| crystal | symmetry | functional | bulk modulus [GPa] |
|---|---|---|---|
| SrCa2Zn9 | R-3m | DFT-r2SCAN | 59 |
| Ca6RuN5 | Cmcm | DFT-r2SCAN | 82 |
| C10H2Ag4O8 | P21/c | r2SCAN+rVV10 | 42 |
| PtCu6Au | P4/mmm | DFT-r2SCAN | 176 |
| FeOTe | Pmma | r2SCAN+rVV10 | 100 |
| CaPd5Ge2 | Immm | DFT-r2SCAN | 122 |
| Ru2IrO6 | P321 | DFT-r2SCAN | 250 |
| AgZn6Al | P4/mmm | DFT-r2SCAN | 92 |